Crystal, Space group, Case, Theory, Remark, Result
ZrO2, P42/nmc, In on Zr's site, DD-RSH-CAM, this charge state isn't settled, "distance from the In atom to its nearest neighbour, O (charge +1) 2.08 Å; displacement of the In atom from the lattice site (charge +1) 0.04 Å; distance from the In atom to its nearest neighbour, O (charge -1) 2.11 Å; displacement of the In atom from the lattice site (charge -1) 0.01 Å; distance from the In atom to its nearest neighbour, O (charge -3) 2.48 Å; displacement of the In atom from the lattice site (charge -3) 0.00 Å"
HfSiO4, I41/amd, In on Hf's site, DD-RSH-CAM, this charge state isn't settled, "distance from the In atom to its nearest neighbour, O (charge +1) 2.07 Å; displacement of the In atom from the lattice site (charge +1) 0.26 Å; distance from the In atom to its nearest neighbour, O (charge 0) 2.12 Å; displacement of the In atom from the lattice site (charge 0) 0.14 Å; distance from the In atom to its nearest neighbour, O (charge -1) 2.16 Å; displacement of the In atom from the lattice site (charge -1) 0.00 Å"
alpha-TeO2, P41212, In(Te) center, r2SCAN, -, "distance from the In atom to its nearest neighbour, O (charge -1) 2.07 Å; displacement of the In atom from the lattice site (charge -1) 0.02 Å; distance from the In atom to its nearest neighbour, O (charge -3) 2.06 Å; displacement of the In atom from the lattice site (charge -3) 0.16 Å"
Dy2O3, #206, "In substituting for Dy, on the 8a site with 6 O neighbours at a mean 2.28 Å", r2SCAN, this charge state isn't settled, "distance from the In atom to its nearest neighbour, O (charge +1) 2.18 Å; displacement of the In atom from the lattice site (charge +1) 0.10 Å"